First-principles data

Within HSE, Ti2PdCu (P4/mmm) is found to have a density of states within about 0.2 eV of the Fermi level of 0.727 states/eV per atom, a mean Fermi velocity of 3.221 10⁵ m/s, a shear modulus (Hill average) of 45.52 GPa, a Young's modulus (Hill average) of 124.5 GPa, an elastic constant C11 of 209.4 GPa and an elastic constant C12 of 128.2 GPa. Within r²SCAN, Ag4Co (I4/m) is found to have a density of states within about 0.2 eV of the Fermi level of 0.365 states/eV per atom, a spin polarisation near the Fermi level of -34.14 % and a largest spin moment on one atom of 2.115 μB. Mg4PdAg (P4/mmm) was studied in r²SCAN, where its density of states within about 0.2 eV of the Fermi level equals 0.329 states/eV per atom, its Drude plasma energy (mean over directions) equals 7.367 eV, its Drude plasma energy (in the basal plane) equals 7.436 eV, its Drude plasma energy (along c) equals 7.227 eV, its resistivity times mean free path, ρλ (mean over directions) equals 10.38 10⁻¹⁶ Ω m² and its resistivity times mean free path, ρλ (in the basal plane) equals 9.949 10⁻¹⁶ Ω m². Cu₂BaBP (No. 107) was studied in r²SCAN+D3(BJ)-ATM, where its density of states within about 0.2 eV of the Fermi level equals 0.423 states/eV per atom. Within r²SCAN, Sc₂GeTe (No. 194) (under uniaxial strain of +1.2% in the [112̄0] direction) is found to have a density of states within about 0.2 eV of the Fermi level of 0.157 states/eV per atom, an energy relative to the unstrained cell of 1.026 meV/atom and a uniaxial stress, positive in tension of 1.201 GPa. Within r²SCAN, IrMo (No. 123) is found to have a density of states within about 0.2 eV of the Fermi level of 0.472 states/eV per atom, a mean Fermi velocity of 7.738 10⁵ m/s, a Drude plasma energy (mean over directions) of 7.572 eV, a Drude plasma energy (in the basal plane) of 7.818 eV, a Drude plasma energy (along c) of 7.056 eV and a resistivity times mean free path, ρλ (mean over directions) of 7.576 10⁻¹⁶ Ω m². MoV₃O₆ (No. 146) was studied in GGA-PBEsol, where its density of states within about 0.2 eV of the Fermi level equals 0.328 states/eV per atom, its spin polarisation near the Fermi level equals 42.75 % and its largest spin moment on one atom equals 1.044 μB. Within r²SCAN+SOC, Rh₅Nb (No. 65) ((001) plane strained biaxially by -2.4%) is found to have a density of states within about 0.2 eV of the Fermi level of 0.746 states/eV per atom, an energy relative to the unstrained cell of 24.18 meV/atom and a mean in-plane stress, positive in tension of -11.76 GPa. ZrSc₂Mg (No. 99) was studied in WC, where its density of states within about 0.2 eV of the Fermi level equals 1.209 states/eV per atom and its mean Fermi velocity equals 2.073 10⁵ m/s. Within optB86b-vdW, Ni₂ScCaAs₂ (No. 164) is found to have a density of states within about 0.2 eV of the Fermi level of 0.648 states/eV per atom. Ru₂WTi (No. 63) was studied in OFR2, where its density of states within about 0.2 eV of the Fermi level equals 0.944 states/eV per atom. Within LDA, AlAu₂Hf (No. 225) is found to have a density of states within about 0.2 eV of the Fermi level of 0.295 states/eV per atom and a mean Fermi velocity of 8.142 10⁵ m/s. Within GGA-PBEsol, AgPtMg₂ (No. 123) is found to have a density of states within about 0.2 eV of the Fermi level of 0.333 states/eV per atom, a mean Fermi velocity of 8.138 10⁵ m/s, a shear modulus (Hill average) of 31.84 GPa, a Young's modulus (Hill average) of 85.76 GPa, an elastic constant C11 of 121.2 GPa and an elastic constant C12 of 75.13 GPa. Within HSE, Al₅Hf (No. 65) (under uniaxial strain of +1% in the [001] direction) is found to have a density of states within about 0.2 eV of the Fermi level of 0.444 states/eV per atom, an energy relative to the unstrained cell of 0.749 meV/atom and a uniaxial stress, positive in tension of 1.099 GPa. Within PBEsol+SOC, Al₄Cu₂Fe (No. 139) is found to have a density of states within about 0.2 eV of the Fermi level of 0.475 states/eV per atom. Within HSEsol, Zr3FeZn2 (P4/mmm) (remark: doubtful: the run may have ended in a false, metastable or unconverged electronic or spin state) is found to have a density of states within about 0.2 eV of the Fermi level of 0.473 states/eV per atom, a spin polarisation near the Fermi level of 5.63 % and a largest spin moment on one atom of 2.236 μB. Pd₂PtHf (No. 123) was studied in LDA, where its density of states within about 0.2 eV of the Fermi level equals 0.183 states/eV per atom and its mean Fermi velocity equals 3.471 10⁵ m/s. Within PBEsol+SOC, IrCr₂ (No. 63) is found to have a density of states within about 0.2 eV of the Fermi level of 1.214 states/eV per atom. Within N12, ZrNi2Zn3 (P6/mmm) is found to have a density of states within about 0.2 eV of the Fermi level of 0.653 states/eV per atom. Within GGA-PBEsol, Ga₂AsBi (No. 160) (lattice fixed to that of Ga₂AsSb) is found to have a density of states within about 0.2 eV of the Fermi level of 0.099 states/eV per atom. Ni₂TaZr₃ (No. 42) was studied in HSEsol, where its density of states within about 0.2 eV of the Fermi level equals 0.579 states/eV per atom. ZrSc₄Zn (No. 123) was studied in optB88-vdW, where its density of states within about 0.2 eV of the Fermi level equals 1.398 states/eV per atom. Within SCAN, MnFeLaSi₂ (No. 119) is found to have a density of states within about 0.2 eV of the Fermi level of 0.595 states/eV per atom, a spin polarisation near the Fermi level of -16.16 % and a largest spin moment on one atom of 3.304 μB. Within r²SCAN+rVV10, C15b Ni₅Hf (remark: doubtful: the cells may be in different spin or electronic states, so their differences needn't come from the stated change) is found to have a density of states within about 0.2 eV of the Fermi level of 0.775 states/eV per atom. Al₄Cu₂Ir (No. 65) was studied in LDA, where its density of states within about 0.2 eV of the Fermi level equals 0.240 states/eV per atom, its shear modulus (Hill average) equals 92.84 GPa, its Young's modulus (Hill average) equals 232.3 GPa, its Poisson's ratio (Hill average) equals 0.251, its longitudinal speed of sound in a polycrystal equals 6.197 km/s and its transverse speed of sound in a polycrystal equals 3.573 km/s. Ni₂Y₂Te (No. 187) ((0001) plane strained biaxially by -2%) was studied in HSEsol+SOC, where its density of states within about 0.2 eV of the Fermi level equals 0.684 states/eV per atom, its energy relative to the unstrained cell equals 5.358 meV/atom and its mean in-plane stress, positive in tension equals -2.165 GPa. BaCuInSn (R3m) (on the lattice of BaPdInSn) was studied in AM05, where its density of states within about 0.2 eV of the Fermi level equals 0.514 states/eV per atom and its mean Fermi velocity equals 3.961 10⁵ m/s. Ga₅AgTa₂ (No. 123) (lattice fixed to that of Ta₂AgAl₅) was studied in GGA-PBEsol, where its density of states within about 0.2 eV of the Fermi level equals 0.462 states/eV per atom. Cu₃PtHg₂ (No. 164) was studied in GGA-PBEsol, where its density of states within about 0.2 eV of the Fermi level equals 0.324 states/eV per atom, its shear modulus (Hill average) equals 43.46 GPa, its Young's modulus (Hill average) equals 120.7 GPa, its elastic constant C11 equals 289.8 GPa, its elastic constant C12 equals 148.0 GPa and its elastic constant C13 equals 110.2 GPa. Within AM05, In₃RhSc₃Si₂ (No. 189) (remark: doubtful) is found to have a density of states within about 0.2 eV of the Fermi level of 0.327 states/eV per atom. Within GGA-PBEsol, TiC (No. 191) is found to have a density of states within about 0.2 eV of the Fermi level of 0.352 states/eV per atom, a Drude plasma energy (mean over directions) of 4.858 eV, a Drude plasma energy (in the basal plane) of 5.010 eV, a Drude plasma energy (along c) of 4.537 eV, a resistivity times mean free path, ρλ (mean over directions) of 11.35 10⁻¹⁶ Ω m² and a resistivity times mean free path, ρλ (in the basal plane) of 11.05 10⁻¹⁶ Ω m². Within GGA-PBEsol, CuAgBa₂ (No. 160) ((112̄0)-plane biaxial strain: -3%, cell clamped out of plane) is found to have a density of states within about 0.2 eV of the Fermi level of 0.658 states/eV per atom, a mean Fermi velocity of 3.828 10⁵ m/s, an energy relative to the unstrained cell of 9.037 meV/atom and a mean in-plane stress, positive in tension of -1.395 GPa.